DFT results

AlLuI4 [P2/c] by r2SCAN meta-GGA → calculated lowest direct bandgap 2.29 eV
CsNa5O3 [Cmc21] by r2SCAN meta-GGA → calculated lowest direct bandgap 2.68 eV
ZrPbSi2O8 [I-4m2] by HSE06 hybrid DFT → calculated lowest direct bandgap 2.99 eV
BeGa2Se4 [I-4] by r2SCAN meta-GGA → calculated lowest direct bandgap 2.34 eV